First-principles data

tetragonal Al2As4GeZn(102) slab (I-42m)
functional: r2SCAN
γ_surf: 0.80 J/m2

trigonal intermetallic V10FeAl (P-3m1)
functional: r2SCAN
density: 6.12 g/cm3
formation energy ΔE_cp relative to the most competing phases: 36 meV/atom
crystal binding energy relative to isolated atoms: 4.67 eV/atom
density of states at the Fermi energy: 0.80 per eV per atom

SrLa4NiS4 (Cmcm)
functional: r2SCAN
calculated band gap E_g: 0.00 eV

orthorhombic P2Si2Zr5 (Cmce)
functional: r2SCAN
density: 5.78 g/cm3
formation energy ΔE_cp relative to the most competing phases: -7 meV/atom
crystal binding energy relative to isolated atoms: 6.17 eV/atom
density of states at the Fermi energy: 0.29 per eV per atom

YInO3 (Pnma), (121) surface
functional: r2SCAN
γ_surf: 1.28 J/m2

tetragonal yttrium bismuth telluride (Y16Bi15Te17) (P-42m)
functional: r2SCAN+rVV10
magnetic moment: 0.00 μB per atom

ThMg2Ni9 (R-3m), elements: metals
functional: r2SCAN
lowest E_f (antisite pair): 1.01 eV

ScZrNi (P4/mbm), compare: structure
functional: PBEsol
E_g (PBEsol): 0.00 eV

orthorhombic calcium platinum silicide (Ca2PtSi) (Cmcm)
functional: r2SCAN
density: 5.76 g/cm3
formation energy ΔE_cp relative to the most competing phases: 66 meV/atom
crystal binding energy relative to isolated atoms: 4.47 eV/atom
density of states at the Fermi energy: 0.23 per eV per atom

monoclinic As15CuGa15I (Cm)
functional: r2SCANh
magnetic moment: 0.00 μB per atom

trigonal lithium copper phosphide (LiCu2P) (P-3m1)
functional: LDA
modulus of rigidity: 39 GPa
Young's modulus of elasticity: 102 GPa

monoclinic MnHPO3·H2O(010) slab (Cc)
functional: r2SCAN+U+rVV10
ionization potential: 5.71 eV

tetragonal molybdenum boride (Mo3B2) (P4/mbm), (201) surface
functional: r2SCAN
γ_surf: 2.82 J/m2

Zr10Te11 (R3m)
functional: r2SCAN
magnetic moment: 0.00 μB per atom

tetragonal CsHf2NSb2 (P4/mmm)
functional: r2SCAN
incompressibility: 44 GPa

cubic Mg3NSb (Pm-3m)
functional: r2SCAN+rVV10
atomic volume: 16.3 Å^3/atom

orthorhombic BaN2Si (Cmce)
functional: r2SCAN
magnetic moment: 0.00 μB per atom

wurtz-stannite CdLi2S4Sn, neutral vacancy on the Cd sublattice
functional: r2SCAN
vacancy-induced Δμ_tot: 0.00 Bohr magnetons

cubic zinc tungsten oxide (ZnWO4) (F-43m)
functional: HSE06
heat of formation: -1.98 eV/atom
experiment: ZnWO4 (P2/c): formation enthalpy -2.12 eV/atom (298 K)

KAgMo3O10 (Pnma)
functional: r2SCAN+U
incompressibility: 41 GPa

Ca2ZnN2 (I4/mmm)
functional: the study of doping limits (r2SCAN, against HSE06's band edges)
p-type dopability limit above the valence band edge: 0.42 eV
n-type doping limit below the conduction band minimum: -0.93 eV

tetragonal Gd2Mg3O12Si3 (I4_1/acd)
functional: r2SCAN
remark: the magnetic order is undecided
magnetic moment: 0.00 μB per atom

cubic magnesium manganese vanadium oxide (Mg6MnVO8) (Fm-3m)
functional: r2SCAN+U
calculated band gap E_g: 1.77 eV

cubic praseodymium ruthenium germanide (Pr3Ru4Ge13) (Pm-3n)
functional: r2SCAN
density: 7.75 g/cm3
formation energy ΔE_cp relative to the most competing phases: 94 meV/atom
density of states at the Fermi energy: 0.41 per eV per atom